When ordered AlP0.5As0.5 (P3m1, no. 156) (+3% strain along [0001], no Poisson relaxation) is calculated with DFT (r2SCAN), the theoretical smallest direct gap is 2.553 eV.

We ran rev-vdW-DF2 on Sn2PtS4Se2 (C2/m, no. 12) (+1% (100) biaxial strain) (remark: doubtful: the gap is so narrow that the bands may be crossed or inverted) and found that its theoretical smallest direct gap is 0.670 eV.